Calculated properties

When HfCp2Cl2 adsorbed on hydroxylated monoclinic ZrO2(-111), with 4.5 bridging OH per nm² (adsorbed without dissociation, 0.75/nm²) is calculated with r²SCAN+rVV10 (remark: partly dissociated, with a bond stretched by over 18%; at best metastable, as a reacted form is lower in r2SCAN+rVV10; a bond of the surface opens), the shortest bond length between an Cl atom of the adsorbate and an Zr atom of the surface is 2.81 Å, the shortest bond length between an Hf atom of the adsorbate and an O atom of the surface is 2.09 Å, the shortest donor-H-to-acceptor distance in O-H···Cl hydrogen bonds from the surface is 2.15 Å, the maximum change in Hf–Cl bond length upon adsorption is 0.448 Å, the maximum change in Hf–C bond length upon adsorption is 0.080 Å and the largest Δr(C–C) upon adsorption is -0.018 Å.
We ran rev-vdW-DF2 on adsorbed HCl on clean ZrN(100) (coverage 0.73 per nm², reacted: split into Cl (on Zr) and H (on Zr), 1 Cl-H bond opened) (remark: the program warned about an electronic state) and found that its shortest bond length between an Cl atom of the adsorbate and an Zr atom of the surface is 2.48 Å.